First-principles data

| compound | system | functional | remark | result |
|---|---|---|---|---|
| O vacancy close to the Al₀.₂₅Ga₀.₇₅N(0001)/Al₂O₃ interface | 2.7 Å into the amorphous Al2O3 from interface 1, the Ga face, (0001), of Al0.25Ga0.75N against Al2O3, at a site bonded to 4 Al | DFT-r2SCAN | one site in one model; a metastable level in HSE06; includes a wider rearrangement of the stack; the same calculation in HSE06 missed its lab check | +1/0 trap level above the Al₀.₂₅Ga₀.₇₅N valence band edge 2.15 eV |
| an N vacancy near the interface of Si3N4 on the polar faces of Al0.25Ga0.75N | 2.3 Å into the amorphous Si3N4 from interface 2, the N face, (000-1), of Al0.25Ga0.75N against Si3N4, at a site bonded to 3 Si | DFT-HSE06 | one site in one model; a metastable level; the glass itself may hold the carrier; a nearby site is lower; a lower state of another sort isn't counted; the defect moves or rebonds away from this site; this method missed its lab check | +1/0 trap level above the Al₀.₂₅Ga₀.₇₅N valence band edge 3.04 eV; Ec − E(+1/0), Al₀.₂₅Ga₀.₇₅N 0.68 eV; (+1/0) charge transition level above the VBM of amorphous Si₃N₄ 2.46 eV; thermodynamic transition level (+1/0), energy below the conduction band minimum of amorphous Si₃N₄ 1.98 eV |